| crystal | symmetry | system | functional | remark | total reaction energy per atom removed [eV] |
|---|---|---|---|---|---|
| CdF2 (111) surface | - | reaction Cd* + 2 F* + 2 HNMe2(g) → Cd vacancy + Cd(NMe2)2(g) + 2 HF(g) at a top Cd atom (originally bonded to 7 F), surface unit cell of 1.50 nm² | ωB97M-V//r2SCAN+rVV10 | r2SCAN+rVV10 missed its lab check on which materials etch | 6.09 |
| CoF2 (110) surface | - | reaction Co* + 2 F* + 2 Hhfac(g) → Co vacancy + Co(hfac)2(g) + 2 HF(g) at a top Co atom (originally bonded to 5 F), surface unit cell of 1.25 nm² | HSE06-D3(BJ)//r2SCAN+rVV10 | r2SCAN+rVV10 missed its lab check on which materials etch; another spin state is close in energy | 2.39 |
| MgCl2 (10-14) surface | - | reaction Mg* + 2 Cl* + 2 CNCH3(g) → Mg vacancy + MgCl2(CNCH3)2(g) at a top Mg atom (originally bonded to 5 Cl), surface unit cell of 1.56 nm² | rev-vdW-DF2//r2SCAN+rVV10 | not checked against measurements | 1.28 |
| clean monoclinic ZrO2(-111) surface | - | reaction Zr* + 4 iPrOH(g) → Zr vacancy holding 4 H + Zr(OiPr)4(g) at a top Zr atom (originally bonded to 6 O), surface unit cell of 1.33 nm² | rev-vdW-DF2//r2SCAN+rVV10 | r2SCAN+rVV10 missed its lab check on which materials etch; the last uptake includes an O atom's return to its site | -0.71 |
| CaF2 (111) surface | - | reaction Ca* + 2 F* + TMEDA(g) → Ca vacancy + CaF2(TMEDA)(g) (TMEDA = tetramethylethylenediamine) at a top Ca atom (originally bonded to 7 F), surface unit cell of 1.52 nm² | ωB97M-V//r2SCAN+rVV10 | not checked against measurements | 4.89 |
| fluorinated bixbyite In2O3(111), with 3.4 F per nm² | - | reaction In* + 3 F* + en(g) → In vacancy + InF3(en)(g) (en = ethylenediamine) at a top In atom (originally bonded to 3 O and 3 F), 1.78 nm² cell | HSE06-D3(BJ)//r2SCAN+rVV10 | not checked against measurements | 4.03 |
| BaF2 (111) surface | - | reaction Ba* + 2 F* + pyridine(g) → Ba vacancy + BaF2(py)(g) (py = pyridine) at a top Ba atom (originally bonded to 7 F), surface unit cell of 1.48 nm² | ωB97M-V//r2SCAN+rVV10 | not checked against measurements | 5.43 |
| LaCl3 (10-10) surface | - | reaction La* + 3 Cl* + 2 PF3(g) → La vacancy + LaCl3(PF3)2(g) at a top La atom (originally bonded to 8 Cl), surface unit cell of 1.96 nm² | HSE06-D3(BJ)//r2SCAN+rVV10 | not checked against measurements | 4.27 |
| (01-12) GaF3 with one additional GaF3 unit | - | reaction Ga* + 3 F* + TMEDA(g) → GaF3(TMEDA)(g) (TMEDA = tetramethylethylenediamine) at the added Ga atom (originally bonded to 6 F), surface unit cell of 2.01 nm² | HSE06-D3(BJ)//r2SCAN+rVV10 | not checked against measurements | 0.38 |
| ZrF4 in its bulk form | C2/c | etch reaction ZrF4(s) + 3 Htfac(g) → ZrF(tfac)3(g) + 3 HF(g) (tfac = trifluoroacetylacetonate) | ωB97M-V//r2SCAN+rVV10 | only r2SCAN+rVV10 has a lab check's verdict | 2.06 |
| β-ZrF4 (100) surface | - | reaction Zr* + 4 F* + 2 Htfac(g) → Zr vacancy + ZrF2(tfac)2(g) + 2 HF(g) (tfac = trifluoroacetylacetonate) at a top Zr atom (originally bonded to 6 F), surface unit cell of 1.54 nm² | r2SCAN+rVV10 | this method missed its lab check on which materials etch | 3.03 |
| bulk YF3 | Pnma | etch reaction YF3(s) + 2 HCOOH(g) → YF(HCOO)2(g) + 2 HF(g) | rev-vdW-DF2//r2SCAN+rVV10 | only r2SCAN+rVV10 has a lab check's verdict | 3.64 |
| fluorinated rutile SnO2(110) surface with F coverage of 9.3 nm⁻² | - | reaction Sn* + 4 F* + 3 SiBr4(g) → Sn vacancy + SnFBr3(g) + 3 SiFBr3(g) at a top Sn atom (originally bonded to 5 O and 1 F), surface unit cell of 1.29 nm² | rev-vdW-DF2//r2SCAN+rVV10 | r2SCAN+rVV10 missed its lab check on which materials etch; sensitive to the slab's thickness | 1.56 |
| InF3 (01-12) surface | - | reaction In* + 3 F* + Hdmae(g) → In vacancy + InF2(dmae)(g) + HF(g) (dmae = 2-dimethylaminoethoxide) at a top In atom (originally bonded to 6 F), surface unit cell of 1.17 nm² | rev-vdW-DF2//r2SCAN+rVV10 | r2SCAN+rVV10 missed its lab check on which materials etch | 3.49 |
| CuBr(110) | - | reaction Cu* + Br* + pyridine(g) → Cu vacancy + CuBr(py)(g) (py = pyridine) at a top Cu atom (originally bonded to 3 Br), 1.78 nm² cell | RPBE//r2SCAN+rVV10 | not checked against measurements; the whole slab distorted, so it may not be the real surface | -0.18 |
| five-coordinate site of FeF3(01-12) | - | reaction Fe* + 3 F* + 3 Hhfac(g) → Fe vacancy + Fe(hfac)3(g) + 3 HF(g) at a top Fe atom (originally bonded to 5 F), surface unit cell of 1.33 nm² | RPBE//r2SCAN+rVV10 | r2SCAN+rVV10 missed its lab check on which materials etch; another spin state is close in energy | 2.11 |
| (11-20) face of alpha-AlF3 | - | reaction Al* + 3 F* + 2 PMe3(g) → Al vacancy + AlF3(PMe3)2(g) at a top Al atom (originally bonded to 5 F), surface unit cell of 1.39 nm² | HSE06-D3(BJ)//r2SCAN+rVV10 | not checked against measurements | 1.61 |
| SrF2(111) | - | reaction Sr* + 2 F* + 2 CO(g) → Sr vacancy + SrF2(CO)2(g) at a top Sr atom (originally bonded to 7 F), 1.29 nm² cell | r2SCAN+rVV10 | not checked against measurements | 6.10 |
| five-coordinate site of ScF3(100) | - | reaction Sc* + 3 F* + 2 CH3SH(g) → Sc vacancy + ScF(SCH3)2(g) + 2 HF(g) at a top Sc atom (originally bonded to 5 F), surface unit cell of 1.62 nm² | rev-vdW-DF2//r2SCAN+rVV10 | r2SCAN+rVV10 missed its lab check on which materials etch; includes a rearrangement of the surface; the vacancy's form may be peculiar to r2SCAN+rVV10 | 6.90 |
| bulk Y2O3 | Ia-3 | etch reaction 1/2 Y2O3(s) + 3 HCl(g) + 2 THF(g) → YCl3(THF)2(g) + 1.5 H2O(g) | RPBE//r2SCAN+rVV10 | only r2SCAN+rVV10 has a lab check's verdict | -1.55 |
| LiF in its bulk form | Fm-3m | etch reaction LiF(s) + N2H4(g) → LiF(N2H4)(g) | r2SCAN+rVV10 | - | 1.97 |
| ZnF2 in its bulk form | P42/mnm | etch reaction ZnF2(s) + Hacnac(g) → ZnF(acnac)(g) + HF(g) (acnac = 4-iminopent-2-en-2-olate) | r2SCAN+rVV10 | - | 2.24 |
| bare hexagonal La2O3(0001) | - | reaction La* + 3 HCl(g) + PMe3(g) → La vacancy holding 3 H + LaCl3(PMe3)(g) at a top La atom (originally bonded to 6 O), 1.20 nm² cell | ωB97M-V//r2SCAN+rVV10 | not checked against measurements | -2.15 |
| CaO in its bulk form | Fm-3m | etch reaction CaO(s) + 2 HCl(g) + pyridine(g) → CaCl2(py)(g) + H2O(g) (py = pyridine) | RPBE//r2SCAN+rVV10 | only r2SCAN+rVV10 has a lab check's verdict | -0.93 |